Cd$_{8}$Ho$_{3}$ (space group #166) by r2SCAN → modulus of elasticity in shear 32 GPa, modulus of elasticity 83 GPa
Al$_{3}$Ge$_{2}$Mg$_{3}$Pt (space group #189) by PBEsol → modulus of elasticity in shear 46 GPa, modulus of elasticity 116 GPa
B$_{3}$NiW$_{3}$ (space group #63) by r2SCAN → modulus of elasticity in shear 215 GPa, modulus of elasticity 535 GPa
Ti4Zn3Al (space group Pmmm) by r2SCAN → modulus of elasticity in shear 68 GPa, modulus of elasticity 170 GPa
α-PdBi2 (space group C2/m) by r2SCAN+rVV10 → modulus of elasticity in shear 22 GPa, modulus of elasticity 60 GPa
Ag$_{25}$Bi$_{3}$O$_{18}$ (space group #147) by r2SCAN+rVV10 → modulus of elasticity in shear 13 GPa, modulus of elasticity 36 GPa
Na5Mg3Sb2O10 (space group P1) by r2SCAN+U → modulus of elasticity in shear 62 GPa, modulus of elasticity 150 GPa
CuBr2 (space group C2/m) by r2SCAN+rVV10 → modulus of elasticity in shear 11 GPa, modulus of elasticity 28 GPa